1. RbS4Sb2Tl (C2, No. 5): MS2 mean electron mass 0.67 m_e
2. BaF6W (Fm-3m, No. 225): rSCAN volume 23.6 Å³/atom
3. AlV2 (Cmcm, No. 63): DFT-PBEsol elastic Debye temperature 492.1 K
4. CaSnAs2O8 (C2/m): DFT-PBEsol lowest optical phonon at the zone centre (negative if imaginary) 35.38 cm⁻¹, mean electronic relative permittivity 3.430, long-wavelength refractive index (mean over directions) 1.852
5. NaRbS (P4/nmm, No. 129): DFT-PBEsol mean electronic relative permittivity 3.677, long-wavelength refractive index (mean over directions) 1.918, birefringence (extraordinary less ordinary index) 0.008
6. Ga2S2Se (Cc), -3% biaxial strain in the (001) plane, other dimensions held: DFT (LDA) energy relative to the unstrained cell 13.44 meV/atom, mean in-plane stress, positive in tension -3.524 GPa
7. Li3PSe3Te (Cm, No. 8), -0.75% (100) biaxial strain: DFT-PBEsol (remark: without LO-TO splitting) top optical phonon 427 cm-1
8. CGe3PbSi2Sn (Cm, No. 8): DFT (LDA) (remark: doubtful: it includes the strain energy of another functional's geometry) energy of formation 0.37 eV/atom
9. Mg2Mn3O8 (P63mc, No. 186): vdW-DF-cx (remark: doubtful: it includes the strain energy of another functional's geometry) energy of formation -2.18 eV/atom
10. Cd3Ga2InP3Se3 (Cm, No. 8): DFT-r2SCAN mean electron mass 0.09 m_e
11. Ga2NbO8Ta (P2, No. 3): DFT-r2SCAN (remark: doubtful) hole mass (harmonic mean over directions) 2.131 m_e
12. CuNiScSn (F-43m, No. 216): DFT-r2SCAN volume 15.5 Å³/atom
13. Ca2NaO5Ta (Immm, No. 71): DFT-PBEsol transverse speed of sound in a polycrystal 3.174 km/s, elastic Debye temperature 440.0 K
14. Al2S2Se2Zn (P2, No. 3): WC (remark: doubtful: it includes the strain energy of another functional's geometry) energy of mixing from ZnAl2Se4 and ZnAl2S4 in the P-42m structure 5.268 meV/atom
15. Ba2Ga3Si (Amm2, No. 38): r²SCAN+SOC density of states within about 0.4 eV of the Fermi level 0.521 states/eV per atom
16. ErPPt (F-43m, No. 216): PET-OMat-S (machine-learned potential) volume 20.5 Å³/atom
17. AlCdN3Si (P21, No. 4), +1.5% (100) biaxial strain: DFT-HSE06 lowest optical phonon at the zone centre (negative if imaginary) 112.7 cm⁻¹
18. Mg4O5Zn (C2/m, No. 12): DFT-r2SCAN volume 9.3 Å³/atom
19. Nb2WMo (P4mm): DFT-PBEsol elastic constant C13 156.3 GPa, elastic constant C33 378.0 GPa, elastic constant C44 76.54 GPa, Drude plasma energy (mean over directions) 7.919 eV, Drude plasma energy (in the basal plane) 8.050 eV, Drude plasma energy (along c) 7.651 eV
20. SrLaZn2Ga2 (P-3m1): TM density of states within about 0.2 eV of the Fermi level 0.497 states/eV per atom
21. GaSb4As5 (Cm): DFT-PBEsol hole mass (harmonic mean over directions) 0.346 m_e
22. Nb2C (diniobium carbide) (P-3m1, No. 164), ε_biax = +2.4% in the (10-10) plane, all other strains zero: DFT-r2SCAN mean distance to the nearest neighbour 2.203 Å, shortest distance from Nb to its first shell of neighbours 2.203 Å, longest distance from Nb to its first shell of neighbours 2.232 Å
23. layered hexagonal MgMoN2, ε = +2% along [0001], all other strain components zero: AM05 (remark: without LO-TO splitting) top optical phonon 764 cm-1
24. CN4Ta2V3 (P3m1, No. 156): AM05 density of states within about 0.2 eV of the Fermi level 0.420 states/eV per atom